Ti₄Pt₄SiGe₃ [P4̄3m] was studied in PET-OMAD-S (machine-learned potential), where its V/N equals 17 Å³/atom. When AlPO4 (phase not stated) is measured, the density is 2.59 g/cm³ (298 K, hexagonal). AlPO4 [Cmmm] was studied in r²SCAN, where its ρ equals 4.217 g/cm3, its average nearest-neighbor distance equals 1.717 Å, its a equals 5.776 Å, its b-axis lattice constant equals 6.195 Å, its c-axis length equals 2.684 Å and its mean distance between the phosphorus site and the 6 closest atoms equals 1.721 Å. Within HSE06+D3, LaHBr2 [R3m] (on the lattice of LaHCl2) (remark: without LO-TO splitting) is found to have a highest Γ-point phonon frequency of 1095 cm^-1. Within r²SCAN, YAu₂Cd [Fm3̄m] is found to have a V/N of 21 Å³/atom. Within LDA, KTaF₆ [Fm3̄m] (remark: doubtful) is found to have a CBM effective mass of 6.29 mₑ. Within r²SCAN+D3(BJ), Ar [Pm3̄n] (pressurized to 1.5 GPa) (remark: doubtful: two programs disagree under rVV10) is found to have a lowest zone-center optical phonon frequency (negative if imaginary) of 35.59 cm^-1. Within r²SCAN+SOC, Sc2NS [R3m] is found to have a V/N of 14 Å³/atom. Na₄Br₃I [I4̄2m] was studied in PBEsol, where its G_VRH equals 1.69 GPa, its modulus of elasticity (Hill average) equals 4.87 GPa, its elastic stiffness coefficient c11 equals 15.02 GPa, its elastic stiffness coefficient c12 equals 13.16 GPa, its elastic stiffness coefficient c13 equals 13.01 GPa and its elastic stiffness coefficient c33 equals 13.26 GPa. Within HSE06, Mo₂Pt₃Ni [P6̄m2] (remark: doubtful: the cells may be in different spin or electronic states, so their differences needn't come from the stated change) is found to have a N(E) within ~0.2 eV of EF of 0.701 states/eV per atom. Within OFR2, WMoGe2Si2 [Amm2] is found to have a N(E) within ~0.2 eV of EF of 0.118 states/eV per atom. Within r²SCAN, CuSiSbS [R3m] (remark: without LO-TO splitting) is found to have a highest Γ-point phonon frequency of 539 cm^-1. Within HSE06, Ti₂Al [P6₃/mmc] (remark: without LO-TO splitting) is found to have a highest Γ-point phonon frequency of 369 cm^-1. Within MVS, TiTe₃ [Cmcm] is found to have a N(E) within ~0.2 eV of EF of 0.279 states/eV per atom. Within HSE06+D3(BJ), Pt₃TeS₂Se₃ [Cm] (ε_[010] = -3%, uniaxial) is found to have a N(E) within ~0.2 eV of EF of 0.100 states/eV per atom, an energy relative to the unstrained structure of 8.348 meV/atom and a σ (uniaxial, tension positive) of -4.484 GPa. TaRh2B4 [Immm] (-1.5% uniaxial strain along [001]) was studied in HISS, where its calculated band gap equals 0.0 eV. Within r²SCAN, Ti₂VMoN₂ [Imm2] (ε_[001] = -3%, uniaxial) is found to have an a of 4.060 Å, a b-axis lattice constant of 4.278 Å, a c-axis length of 8.094 Å, a ρ of 6.394 g/cm3, an average nearest-neighbor distance of 1.982 Å and a min. Ti–1NN distance of 1.995 Å. CsKCd2Cl4Br2 [I4/mmm] was studied in rev-vdW-DF2, where its polycrystalline shear wave velocity equals 1.972 km s⁻¹ and its θD from the mean sound velocity equals 209.9 K. L12 TiIr₃ [Pm3̄m] (+2% (001) biaxial strain, out-of-plane dimension fixed) was studied in r²SCAN (remark: without LO-TO splitting), where its highest Γ-point phonon frequency equals 186 cm^-1. TiTaNi [Fmmm] was studied in EAM (force field), where its lowest zone-center optical phonon frequency (negative if imaginary) equals 79.96 cm^-1. Li₂Ca₄PNSe₂ [I4/mmm] was studied in PBEsol (remark: doubtful), where its average ε∞ equals 7.111 and its long-wavelength index of refraction (isotropic average) equals 2.667. Ti2ZrS4Se2 [P3m1] was studied in rVV10, where its enthalpy of formation equals -1.4 eV/atom. VNi₂Ga [P4/mmm] was studied in LDA, where its enthalpy of formation equals -0.3 eV/atom. Al₂BiSbTe₄ [P2/m] was studied in PBEsol, where its N(E) within ~0.2 eV of EF equals 0.457 states/eV per atom. Within SCAN0, Cd₂ZnSe₂Te [P3m1] is found to have a calculated smallest valence-to-conduction band gap at the same k-point of 2.232 eV.